Computed values

Co$_{2}$NbSi$_{2}$Ta [P$\bar{4}$m2] / TASK (remark: doubtful) / orientationally averaged effective hole mass (harmonic average): 0.599 m₀
In3BP4 [Amm2] / r2SCAN / orientationally averaged effective hole mass (harmonic average): 0.135 m₀
CaSnO2 [Pmmn] / r2SCAN+D3(BJ) / orientationally averaged effective hole mass (harmonic average): 0.758 m₀
AlH$_{5}$K$_{2}$ [P4/mmm] / PBEsol / orientationally averaged effective hole mass (harmonic average): 0.830 m₀ / Voigt–Reuss–Hill shear modulus: 16.08 GPa / Hill-averaged Young's modulus: 38.76 GPa / c$_{11}$: 44.33 GPa / c$_{12}$: 1.55 GPa
AsCaLi [P6$_{3}$/mmc] / r2SCAN / orientationally averaged effective hole mass (harmonic average): 0.250 m₀
N$_{4}$Sn$_{2}$Zr [R3m] / PBEsol / orientationally averaged effective hole mass (harmonic average): 1.227 m₀ / Voigt–Reuss–Hill shear modulus: 82.30 GPa / Hill-averaged Young's modulus: 215.1 GPa / c$_{11}$: 314.4 GPa / c$_{12}$: 132.4 GPa
AgBr$_{4}$Cs$_{3}$ [Pm$\bar{3}$m] / r2SCAN (remark: doubtful) / orientationally averaged effective hole mass (harmonic average): 1.476 m₀
CuNa$_{2}$PS$_{4}$ [I$\bar{4}$2m] / PBEsol / orientationally averaged effective hole mass (harmonic average): 1.291 m₀
HfLu$_{2}$O$_{5}$ [C2/c] / r2SCAN (remark: doubtful: two programs disagree under PBEsol) / orientationally averaged effective hole mass (harmonic average): 2.167 m₀
O$_{4}$PtSe [I$\bar{4}$] / PBEsol (remark: doubtful) / orientationally averaged effective hole mass (harmonic average): 2.660 m₀
GePt$_{3}$Si$_{2}$Ti$_{3}$ [Imm2] / PBEsol / orientationally averaged effective hole mass (harmonic average): 0.719 m₀ / Voigt–Reuss–Hill shear modulus: 70.55 GPa / Hill-averaged Young's modulus: 186.6 GPa / Poisson's ratio from the Hill-averaged bulk and shear moduli: 0.323 / longitudinal wave speed c$_{L}$ in a polycrystal: 5.351 km s⁻¹ / speed of sound (shear waves, polycrystal): 2.739 km s⁻¹
Ba$_{2}$Br$_{2}$CaClSb [P4/mmm] / rev-vdW-DF2 / orientationally averaged effective hole mass (harmonic average): 0.249 m₀ / Voigt–Reuss–Hill shear modulus: 15.71 GPa / Hill-averaged Young's modulus: 39.18 GPa / c$_{11}$: 60.28 GPa / c$_{12}$: 4.88 GPa